DFT results

| crystal | space group | case | method | remark | result |
|---|---|---|---|---|---|
| rhombohedral perovskite LaAlO3 | - | magnesium at the aluminum position (Mg_Al), most favourable atomic arrangement for each defect charge | DD-r2SCAN | rough, as the host's stress is far from linear; not checked against measurements | pressure dependence of the (0/-1) level above EV, d(ET − EV)/dP -3 meV/GPa; pressure dependence of the (0/-1) level depth below EC, d(EC − ET)/dP -5 meV/GPa |
| α-quartz SiO2 | P3_221 | native silicon interstitial (Si_i), most favourable atomic arrangement for each defect charge | DFT (r2SCAN) | a doubtful state; depends on the cell's size; not checked against measurements | pressure dependence of the (+2/+1) level above EV, d(ET − EV)/dP 119 meV/GPa; pressure dependence of the (+2/+1) level depth below EC, d(EC − ET)/dP -26 meV/GPa |